Q: What does PBEsol on HSE06 geometries give for aluminum incorporated on the silicon sublattice in sinoite (Si2N2O) (charge +1, spin 1, about C1 symmetry, nucleus: O with 2 Si at 1.60 to 1.64 Å, 2.65 Å from the atom with the most spin, mean of 2 alike)?
A: The ¹⁷O isotropic hyperfine coupling constant is -3.92 MHz, the uniaxial hyperfine constant b of the oxygen-17 nucleus (A∥ = a + 2b) is -2.69 MHz, the C_Q(¹⁷O) is -4.59 MHz and the Voronoi atomic spin population ρ is 0.032 electrons.

Q: What does DD-PBE0 on HSE06 geometries give for aluminum incorporated on the titanium sublattice paired with the oxygen vacancy in anatase TiO2 (charge +2, spin 1/2, about C1 symmetry, nucleus: O with 3 Ti at 2.05 to 2.23 Å, with the most spin) (remark: the defect's images may have set the spin's place)?
A: The ¹⁷O isotropic hyperfine coupling constant is -41.9 MHz, the uniaxial hyperfine constant b of the oxygen-17 nucleus (A∥ = a + 2b) is -123 MHz, the C_Q(¹⁷O) is -13.6 MHz and the Voronoi atomic spin population ρ is 0.840 electrons.

Task: estimate the PBEsol on HSE06 geometries result for copper incorporated on the zinc sublattice paired with the oxygen vacancy in ZnO (charge +2, spin 1/2, about Cs symmetry, nucleus: O with 1 Cu at 1.89 Å and 3 Zn at 1.99 to 2.02 Å, 1.89 Å from the atom with the most spin).
Answer: ¹⁷O isotropic hyperfine coupling constant -34.9 MHz, uniaxial hyperfine constant b of the oxygen-17 nucleus (A∥ = a + 2b) -22.9 MHz, C_Q(¹⁷O) -3.05 MHz and Voronoi atomic spin population ρ 0.141 electrons

Task: estimate the PBEsol on HSE06 geometries result for a vacancy of O in θ-Al2O3 in C2/m (charge -1, spin 1/2, on the O site with 3 Al at a mean 1.79 Å, about Cs symmetry, nucleus: O with 3 Al at 1.75 to 1.87 Å, 5.73 Å from the atom with the most spin).
Answer: ¹⁷O isotropic hyperfine coupling constant -4.25 MHz, uniaxial hyperfine constant b of the oxygen-17 nucleus (A∥ = a + 2b) -1.69 MHz, C_Q(¹⁷O) 3.06 MHz and Voronoi atomic spin population ρ 0.021 electrons